Compound & Symmetry & Case & Theory & Remark & Result \\
\hline
YCuSi (yttrium copper silicide) & P-6m2, no. 187 & (11-20) facet, 16.3 Å film & r2SCAN meta-GGA & - & density of states N(E) averaged over approximately E$_{F}$ ± 0.2 eV 0.524 states/eV per atom \\
BaAu$_{2}$VSe$_{4}$ (barium gold vanadium selenide) & I222, no. 23 & - & SevenNet-l3i5 (machine-learned potential) & without LO-TO splitting & maximum zone-center phonon frequency (no LO-TO splitting) 285 cm^-1 \\
In$_{2}$Ti$_{2}$O$_{7}$ (indium titanium oxide) & C2/m, no. 12 & $\mathrm{P_{O}}$ center (2-fold site), 1 in 21 & SevenNet-0+D3(BJ) (machine-learned potential) & - & ΔE$_{sub}$ 5.69 eV \\
U$_{4}$Co$_{3}$PtSn$_{2}$ intermetallic & Amm2, no. 38 & - & DFT (PBEsol) & - & average volume per atom 18.4 A^3/atom \\
cuprous iodide & - & two-dimensional (2D) nanosheet & r2SCAN meta-GGA & - & EA 2.33 eV \\
gadolinium orthoaluminate & R-3c, no. 167 & $\mathrm{Gd_{Al}}$[0] center, 40-atom cell, from the pure elements & HSE06 hybrid DFT & doubtful: it includes the strain energy of another functional's geometry & formation energy 3.52 eV \\
W$_{3}$RuIr$_{2}$ intermetallic & P4/mmm, no. 123 & - & r²SCAN+SOC & - & formation enthalpy -0.15 eV per atom \\
Y$_{3}$PtNi$_{8}$ intermetallic & Cm, no. 8 & - & DFT (PBEsol) & doubtful: it relaxed to a cell whose proportions differ from the given one's by over 8% & density of states N(E) averaged over approximately E$_{F}$ ± 0.4 eV 1.013 states/eV per atom \\